When the reaction Rh(acac)(cod)* → Rh(cyclo[CCH2CH2CHCHCH2CH2CH])(acac)* + H* on Rh(211) precovered with 7.9 O per nm² (1.78 nm² cell, acac: acetylacetonate, cod: 1,5-cyclooctadiene) is calculated with optB88-vdW//rev-vdW-DF2 (remark: the same calculation in rev-vdW-DF2 missed its lab check on clean surfaces' barriers; the surface itself rearranges; any barrier to entering the layer is left out), the apparent activation energy relative to the gas-phase reactant is -0.92 eV.